Computed values

## F-for-O substitution in amorphous Ga-Zn oxide with 5 Ga to every 1 Zn, site average
HSE06 (relaxed in HSE06) + transition-state theory with r²SCAN prefactors results
remark: a learned potential made the glass; not checked against measurements; a lower hop is often missed; one hop doesn't show how mobile it is
log10 of the F jump frequency per second via the lowest-barrier path, q = +1, at 100 °C: -4.1
log10 of the F jump frequency per second via the lowest-barrier path, q = +1, at 250 °C: 0.8
log10 of the F jump frequency per second via the lowest-barrier path, q = +1, at 400 °C: 3.6

## interstitial H in amorphous Sn-Zn-O with an Sn/Zn atomic ratio of 1/1, site average
HSE06 + transition-state theory with r²SCAN prefactors results
remark: a learned potential made the glass; not checked against measurements; in r2SCAN it would probably ionise first at some sites
order of magnitude (log10) of the per-second rate of the lowest-barrier H hop among the metals at 100 °C, charge state -1: 0.4
order of magnitude (log10) of the per-second rate of the lowest-barrier H hop among the metals at 250 °C, charge state -1: 4.0
order of magnitude (log10) of the per-second rate of the lowest-barrier H hop among the metals at 400 °C, charge state -1: 6.0

## interstitial O in amorphous In-Zn-O with an In/Zn atomic ratio of 1/2, site average
HSE06 + transition-state theory with r²SCAN prefactors results
remark: a learned potential made the glass; not checked against measurements; it may sooner change its charge at most sites; a lower hop is often missed
log₁₀ of the minimum-barrier O–O bond-hopping rate to another pair of O (per s), charge 0, at 100 °C: -6.2
log₁₀ of the minimum-barrier O–O bond-hopping rate to another pair of O (per s), charge 0, at 250 °C: -0.6
log₁₀ of the minimum-barrier O–O bond-hopping rate to another pair of O (per s), charge 0, at 400 °C: 2.6

## an interstitial H2 molecule in amorphous In-Zn oxide (In:Zn = 1:3), mean over sites beside voids
HSE06 (relaxed in HSE06) + transition-state theory with r²SCAN prefactors results
remark: a learned potential made the glass; not checked against measurements
log10 of the lowest-barrier hop's rate per second, charge 0, H2 moving to another site, at 100 °C: 0.5

## an O vacancy holding one H in amorphous In-Sb oxide (In:Sb = 5:1), mean over sites
HISS + transition-state theory with r²SCAN prefactors results
remark: a learned potential made the glass; not checked against measurements; in r2SCAN it would probably ionise first at some sites
order of magnitude (log10) of the per-second rate of the lowest-barrier H hop among the metals at 100 °C, charge state +1: -11.7
order of magnitude (log10) of the per-second rate of the lowest-barrier H hop among the metals at 250 °C, charge state +1: -4.4
order of magnitude (log10) of the per-second rate of the lowest-barrier H hop among the metals at 400 °C, charge state +1: -0.4

## Cl-for-O substitution in amorphous In-Zn oxide with 1 In to every 1 Zn, site average
r²SCAN + transition-state theory results
remark: a learned potential made the glass; not checked against measurements; a lower hop is often missed; one hop doesn't show how mobile it is
log10 of the Cl jump frequency per second via the lowest-barrier path, q = +1, at 100 °C: -14.8
log10 of the Cl jump frequency per second via the lowest-barrier path, q = +1, at 250 °C: -6.8
log10 of the Cl jump frequency per second via the lowest-barrier path, q = +1, at 400 °C: -2.3

## interstitial H in amorphous In-W-O with an In/W atomic ratio of 5/1, site average
HSE06 + transition-state theory with r²SCAN prefactors results
remark: a learned potential made the glass; not checked against measurements; in r2SCAN it would probably ionise first at some sites
order of magnitude (log10) of the per-second rate of the lowest-barrier H hop among the metals at 100 °C, charge state -1: 4.1
order of magnitude (log10) of the per-second rate of the lowest-barrier H hop among the metals at 250 °C, charge state -1: 6.6
order of magnitude (log10) of the per-second rate of the lowest-barrier H hop among the metals at 400 °C, charge state -1: 8.0

## V_O containing one H in amorphous In_3Ga_1Zn_2O_x, site average
HISS + transition-state theory with r²SCAN prefactors results
remark: a learned potential made the glass; not checked against measurements; in r2SCAN it would probably ionise first at some sites
order of magnitude (log10) of the per-second rate of the lowest-barrier H hop among the metals at 100 °C, charge state +1: -8.7
order of magnitude (log10) of the per-second rate of the lowest-barrier H hop among the metals at 250 °C, charge state +1: -2.6
order of magnitude (log10) of the per-second rate of the lowest-barrier H hop among the metals at 400 °C, charge state +1: 0.8